DFT results

According to PBE+D2, MoNb (R3̄m, rhombohedral) has a density of states N(E) averaged over approximately EF ± 0.2 eV of 0.850 states/eV per atom, a ⟨vF⟩ of 5.965 10⁵ m/s and an E − E(P2/m) of 345.9 meV/atom.
According to PBE+D3(BJ), InBi₃S₃Se₃ (R3m, rhombohedral) ((001) biaxial strain, ε = -1%) has a theoretical lowest direct bandgap of 0.532 eV.
At the PET-OMat-S (machine-learned potential) level, In₂Sc₅N₇ (C2/m, monoclinic) (33% unlike-species pairs, C2/m ordering) shows a total energy with respect to the C2/m configuration with 38% unlike-atom pairs of 2.171 meV/atom.
According to r2SCAN meta-GGA, Li₂SiO₃ (Cmc2₁, orthorhombic) (under biaxial strain of -3.6% in the (001) plane, other dimensions fixed) has a mean nearest-neighbour distance of 1.688 Å, a minimum first-shell distance around O of 1.583 Å and a longest O–X distance (X = first-shell neighbor) of 1.679 Å.